Calculated properties

formula  symmetry  case  method  remark  result
La2In2Si3Ge  P3m1  -  r2SCAN  -  volume 24 Å³ per atom
CoIr3Pt8  C2/m  -  MACE-MPA-0 (machine-learned potential)  -  modulus of rigidity (Hill average) 98.62 GPa; E_VRH 264.9 GPa; highest Γ-point phonon frequency of the simulation cell 188.6 cm⁻¹; alloy formation enthalpy from the Immm parent compounds IrPt2 and CoPt2 -5.363 meV atom⁻¹; polycrystalline Poisson's ratio ν (Hill average) 0.343; longitudinal sound velocity vl (polycrystalline) 4.507 km/s
CaRu2Ge2  I4/mmm  -  r2SCAN  -  volume 18 Å³ per atom
B2PSb  R3m  at 4 gigapascals  PBEsol  -  calculated energy gap 0.2 eV
L12 NbCo3  Pm-3m  -  N12  -  volume 12 Å³ per atom
SrTaO3  Imma  -  r2SCAN  -  formation energy per atom -3.1 eV per atom
BaSr2CaSeS3  Pm  -  SG4  doubtful: it includes the strain energy of another functional's geometry  alloy formation enthalpy from the P2/m parent compounds BaSr2CaSe4 and BaSr2CaS4 11.19 meV atom⁻¹
Sr6SiGeO2  Imm2  at 2 gigapascals  HSE06  -  calculated energy gap 0.5 eV
Sr4SSe3  Pmmm  -  PBEsol  without LO-TO splitting  highest optical phonon frequency at Γ 205 cm⁻¹
SnTiTe4  P2/m  at 1.5 gigapascals  LDA  -  DOS near EF (about ±0.2 eV) 0.553 states/eV per atom
Fr2Rb2CuAg3Te4  Cm  -  HSE06  -  formation energy per atom -0.7 eV per atom
InGa2SbN4  R3m  -  PBEsol  doubtful: two programs disagree under PBEsol  formation energy per atom 0.0 eV per atom